Simulation summary

compound & symmetry & case & method & remark & result \\
\hline
Cu substitution for Ta at the (11$\bar{2}$1) TB in WC-type TaN & - & Ta-site substitution at the site of greatest compression, GB area per solute 0.66 nm² & r2SCAN meta-GGA & not checked against measurements & E$_{seg}$ relative to a substitutional site in bulk TaN (negative if bound) 0.09 eV \\
amorphous gallium-zinc oxide (2:1 Ga:Zn) & - & O atom (bonded to 2 Ga and 1 Zn at 1.82 to 2.12 Å), defect-free, melt-quenched sample 5 & r2SCAN meta-GGA & such values missed their lab check; a learned potential made the glass; the sign means little, as η is near 1 & oxygen-17 quadrupolar coupling C_Q 4.71 MHz; EFG asymmetry parameter η 0.98 \\
BeO & P63mc & cleavage on the (10-10) plane, wurtzite structure, cut between atomic planes 1.56 Å apart, with Be and O outermost on both sides & r2SCAN meta-GGA & not checked against measurements & relaxed cleavage energy (sum over both faces, 1×1 cell) 2.84 J m⁻²; sum of the unrelaxed surface energies of the two cleavage faces (γ$_1$ + γ$_2$) 4.85 J m⁻²; theoretical cohesive strength for rigid-block separation 40.9 GPa; opening δ at σ$_{max}$ 0.4 Å; unrelaxed cleavage energy per broken bond 1.79 eV \\
clean Rh(111) & - & band of the N-H stretch of NH bonded to N and two Rh (one mode per cell) at the reacting site after the step N2H4 → NHNH2* + H* (N2H4 dissociates at a bond to H), simulation cell of 1.0 nm² & r2SCAN+rVV10 & such values missed their lab check in r2SCAN+rVV10; the product may have lower forms & harmonic normal-mode frequency 3406 cm^-1; ν$_{anh}$ (Morse estimate) 3232 cm^-1; harmonic band position after H → D exchange 2493 cm^-1 \\
rutile GeO2 & P42/mnm & Ga on Ge's site next to a vacancy of O, charge 0, spin 1/2, about Cs symmetry, nucleus: Ge with 5 O at 1.86 to 1.93 Å, with the most spin & r2SCAN on HSE06 geometries & this charge is never the stable one & nuclear quadrupole coupling constant C$_Q$ of ⁷³Ge -17.6 MHz; atomic spin population (Voronoi partitioning) 0.358 electrons \\
an adlayer of atomic Cl on Al/Cu-terminated θ-CuAl2(101) & - & 1.41 nm² cell & r2SCAN+rVV10//rev-vdW-DF2 & not checked against measurements; the surface itself rearranges; at best metastable in rev-vdW-DF2; may be far too high, as forms that rebuild the surface were set aside & mean formation energy per adsorbate at 11.4 per nm², against Cl$_2$(g) -2.13 eV \\
short-circuited Mo(110)/Hf$_{0.5}$Zr$_{0.5}$O$_2$(001)/Mo(110) capacitor with a polar Pca2_1 film & - & 8 cation planes thick, ordered alloy, bcc Mo strained to fit the film, abrupt single-domain model, polarization counted from cubic fluorite, polarized from bottom to top, with one added H atom in the top electrode, one per 79 Å², neutral cell, planes counted from the interface that the polarization points away from & r2SCAN+rVV10 & not checked against measurements & out-of-plane component of the cation–anion relative polar displacement for cation layer 2 0.27 Å; out-of-plane component of the cation–anion relative polar displacement for cation layer 3 0.28 Å; out-of-plane component of the cation–anion relative polar displacement for cation layer 4 0.28 Å; out-of-plane component of the cation–anion relative polar displacement for cation layer 5 0.29 Å; out-of-plane component of the cation–anion relative polar displacement for cation layer 6 0.29 Å; out-of-plane component of the cation–anion relative polar displacement for cation layer 7 0.29 Å \\
Al$_8$Mo$_3$ & C2/m & O-vacancy pair (O$_{\mathrm{i}}$–V$_{\mathrm{Al}}$), vacant Al 4i site, closest neighbor Al (2.65 Å), cell angle β = 101° & LAK + defect scattering theory & not checked against measurements; only the initial slope, as a whole at.% may add far less; may not be converged with the cell's size & Δρ$_0$,avg/c in the dilute limit 7460 μΩ cm per at.% \\